Computed values

Task: estimate the r2SCAN+rVV10 result for Hg2As3I (C2/c, no. 15).
Answer: lowest optical vibration at Γ 30 cm⁻¹, highest vibration at Γ, with the longitudinal shift 260 cm⁻¹ and mean frequency of the polar vibrations 62 cm⁻¹

Task: estimate the r2SCAN+rVV10 result for CsPb3LaTe5 (R3m).
Answer: lowest optical vibration at Γ 24 cm⁻¹, highest vibration at Γ, with the longitudinal shift 158 cm⁻¹ and mean frequency of the polar vibrations 51 cm⁻¹

Q: What does r2SCAN+rVV10 give for BeP2O6 (I-42m)?
A: The lowest optical vibration at Γ is 112 cm⁻¹ and the highest vibration at Γ, with the longitudinal shift is 1350 cm⁻¹.

Task: estimate the r2SCAN+D4 result for RhTeCl (C2/m, no. 12).
Answer: lowest optical vibration at Γ 84 cm⁻¹ and highest vibration at Γ, with the longitudinal shift 258 cm⁻¹

Task: estimate the r2SCAN+rVV10 result for beta-vanadium pentoxide (P21/m, no. 11).
Answer: lowest optical vibration at Γ 100 cm⁻¹, highest vibration at Γ, with the longitudinal shift 1123 cm⁻¹ and least principal static permittivity 6.03

Q: What does r2SCAN+rVV10 give for LiEr3SiS7 (P63, no. 173)?
A: The lowest optical vibration at Γ is 47 cm⁻¹, the highest vibration at Γ, with the longitudinal shift is 570 cm⁻¹ and the mean frequency of the polar vibrations is 151 cm⁻¹.

Q: What does r2SCAN+rVV10 give for Ca2MgN2 (Cmc21, no. 36)?
A: The lowest optical vibration at Γ is 130 cm⁻¹, the highest vibration at Γ, with the longitudinal shift is 615 cm⁻¹ and the mean frequency of the polar vibrations is 244 cm⁻¹.

Q: What does r2SCAN+rVV10 give for HgUO4 (R-3m, no. 166)?
A: The lowest optical vibration at Γ is 73 cm⁻¹, the highest vibration at Γ, with the longitudinal shift is 646 cm⁻¹ and the mean frequency of the polar vibrations is 173 cm⁻¹.

Q: What does r2SCAN+rVV10 give for K4Po3 (P63mc)?
A: The lowest optical vibration at Γ is -3 cm⁻¹ and the highest vibration at Γ, with the longitudinal shift is 128 cm⁻¹.

Task: estimate the r2SCAN+rVV10 result for Na2S (sodium sulfide) (P63mc, no. 186).
Answer: lowest optical vibration at Γ 93 cm⁻¹, highest vibration at Γ, with the longitudinal shift 320 cm⁻¹ and mean frequency of the polar vibrations 151 cm⁻¹

Q: What does r2SCAN+rVV10 give for Li2SnF6 (P-31m)?
A: The lowest optical vibration at Γ is 177 cm⁻¹ and the highest vibration at Γ, with the longitudinal shift is 639 cm⁻¹.

Q: What does r2SCAN+rVV10 give for PbSb2Te4 (R-3m, no. 166)?
A: The lowest optical vibration at Γ is 33 cm⁻¹, the highest vibration at Γ, with the longitudinal shift is 166 cm⁻¹ and the mean frequency of the polar vibrations is 55 cm⁻¹.

Q: What does r2SCAN+rVV10 give for TlAgSe (Pnma, no. 62)?
A: The lowest optical vibration at Γ is 24 cm⁻¹ and the top vibration frequency is 162 cm⁻¹.

Q: What does r2SCAN+rVV10 give for PbLa2S4 (P2221, no. 17)?
A: The lowest optical vibration at Γ is 30 cm⁻¹ and the highest vibration at Γ, with the longitudinal shift is 291 cm⁻¹.

Q: What does DFT (r2SCAN) give for LiBaSn2 (Cmcm, no. 63)?
A: The lowest optical vibration at Γ is 3 cm⁻¹ and the highest vibration at Γ, without the longitudinal shift is 356 cm⁻¹.

Q: What does r2SCAN+rVV10 give for defect chalcopyrite zinc indium telluride?
A: The lowest optical vibration at Γ is 51 cm⁻¹ and the highest vibration at Γ, with the longitudinal shift is 194 cm⁻¹.

Task: estimate the r2SCAN+rVV10 result for CsBi2CuS4 (Cmc21, no. 36).
Answer: lowest optical vibration at Γ 23 cm⁻¹, highest vibration at Γ, with the longitudinal shift 308 cm⁻¹ and lowest polar vibration 26 cm⁻¹

Q: What does r2SCAN+rVV10 give for Tl3In3TeS2 (P31m)?
A: The lowest optical vibration at Γ is 32 cm⁻¹ and the highest vibration at Γ, with the longitudinal shift is 243 cm⁻¹.

Q: What does r2SCAN+rVV10 give for Li2AgAs (Cmcm, no. 63)?
A: The lowest optical vibration at Γ is 33 cm⁻¹ and the highest vibration at Γ, with the longitudinal shift is 392 cm⁻¹.

Task: estimate the r2SCAN+rVV10 result for AlVO4 (aluminum vanadate) (P2/c, no. 13).
Answer: lowest optical vibration at Γ 133 cm⁻¹, highest vibration at Γ, with the longitudinal shift 877 cm⁻¹ and mean frequency of the polar vibrations 281 cm⁻¹

Task: estimate the r2SCAN+rVV10 result for Sn2SeI2 (P-3m1, no. 164).
Answer: lowest optical vibration at Γ 41 cm⁻¹, highest vibration at Γ, with the longitudinal shift 158 cm⁻¹ and mean frequency of the polar vibrations 42 cm⁻¹

Q: What does r2SCAN+rVV10 give for ordered In0.5Ga0.5I (Amm2, no. 38)?
A: The lowest optical vibration at Γ is -29 cm⁻¹ and the highest vibration at Γ, with the longitudinal shift is 131 cm⁻¹.

Task: estimate the r2SCAN+rVV10 result for Bi4CdTe7 (P-3m1, no. 164).
Answer: lowest optical vibration at Γ 15 cm⁻¹ and highest vibration at Γ, with the longitudinal shift 146 cm⁻¹

Task: estimate the r2SCAN+rVV10 result for defect chalcopyrite mercury gallium selenide (I-4, no. 82).
Answer: lowest optical vibration at Γ 49 cm⁻¹, highest vibration at Γ, with the longitudinal shift 274 cm⁻¹ and polar coupling factor 1/ε∞ − 1/ε0 0.0502

Q: What does DFT (PBEsol) give for Lu5YNiCu3 (P4mm, no. 99)?
A: The lowest optical vibration at Γ is 36 cm⁻¹, the highest vibration at Γ, without the longitudinal shift is 140 cm⁻¹ and the frequency of Y in step with its own copies is 93 cm⁻¹.

Q: What does r2SCAN+rVV10 give for Ag2ZnTiS4 (I-4)?
A: The lowest optical vibration at Γ is 32 cm⁻¹ and the highest vibration at Γ, with the longitudinal shift is 450 cm⁻¹.

Task: estimate the DFT (r2SCAN) result for Ti2CN (R-3m, no. 166).
Answer: lowest optical vibration at Γ 220 cm⁻¹ and highest vibration at Γ, without the longitudinal shift 715 cm⁻¹

Q: What does r2SCAN+D4 give for LaOI (P4/nmm)?
A: The lowest optical vibration at Γ is 61 cm⁻¹, the highest vibration at Γ, with the longitudinal shift is 522 cm⁻¹ and the least principal static permittivity is 6.40.

Task: estimate the r2SCAN+rVV10 result for PbIBr (Pnma).
Answer: lowest optical vibration at Γ 24 cm⁻¹, highest vibration at Γ, with the longitudinal shift 145 cm⁻¹ and mean frequency of the polar vibrations 41 cm⁻¹

Task: estimate the r2SCAN+rVV10 result for HfZr2N4 (R-3m, no. 166).
Answer: lowest optical vibration at Γ 69 cm⁻¹, highest vibration at Γ, with the longitudinal shift 789 cm⁻¹ and mean frequency of the polar vibrations 127 cm⁻¹

Task: estimate the r2SCAN+rVV10 result for TlNbOI4 (C2, no. 5).
Answer: lowest optical vibration at Γ 28 cm⁻¹ and highest vibration at Γ, with the longitudinal shift 734 cm⁻¹

Q: What does r2SCAN+rVV10 give for Bi8GaB23S48 (P1, no. 1)?
A: The lowest optical vibration at Γ is 10 cm⁻¹ and the highest vibration at Γ, with the longitudinal shift is 984 cm⁻¹.